Calculated properties

According to r²SCAN+rVV10, Sr on W's site in 2H-WS2 (P63/mmc) (remark: this charge state isn't settled) has a Bader charge of the Sr atom (defect charge -2) of 1.25 e. According to DFT (r2SCAN), a strontium dopant on a silicon site in GeSi$_{3}$ (P$\bar{4}$m2, #115) (an ordered alloy, on the 2g site with 2 Si + 2 Ge neighbours at a mean 2.38 Å) (remark: may be far off, from a poor partition) has a Bader charge of the Sr atom (defect charge 0) of 1.34 e, a Bader charge of the Sr atom (defect charge -1) of 1.35 e and a Bader charge of the Sr atom (defect charge -2) of 1.32 e.